DFT results

| compound | functional | remark | defect formation energy [eV] |
|---|---|---|---|
| fourfold vacancy beside two Y in HfO2 at Δμ(O) = −4.15 eV | HSE06 | Fermi level 2 eV below the conduction edge | 3.28 |